Calculated properties

crystal	theory	remark	result
isolated Co adatom at a close-packed step edge of V(110)	RPBE	the same calculation in r2SCAN+rVV10 missed its lab check on barriers; the adatom is metastable, as it's lower once it enters or rearranges the surface; functionals disagree on its spin	energy barrier for adatom hops across the upper terrace 0.313 eV; migration barrier along the step bottom, by hopping 0.318 eV; step-edge (Ehrlich–Schwoebel) barrier for interlayer hopping, descent saddle minus terrace saddle 1.092 eV; Ehrlich–Schwoebel barrier for exchange (step-descent saddle energy minus terrace saddle energy) 0.150 eV
isolated Pt adatom at a close-packed step edge of Ag(100)	DFT-PBEsol	the same calculation in r2SCAN+rVV10 missed its lab check on barriers; the adatom is metastable, as it's lower once it enters or rearranges the surface	energy barrier for adatom hops across the upper terrace 1.125 eV; migration barrier along the step bottom, by hopping 0.607 eV; interlayer hopping barrier Ea, upper step edge → lower terrace 1.517 eV; step-edge (Ehrlich–Schwoebel) barrier for interlayer hopping, descent saddle minus terrace saddle 0.392 eV; activation energy for step descent via the exchange mechanism, starting at the upper edge 0.418 eV; Ehrlich–Schwoebel barrier for exchange (step-descent saddle energy minus terrace saddle energy) -0.708 eV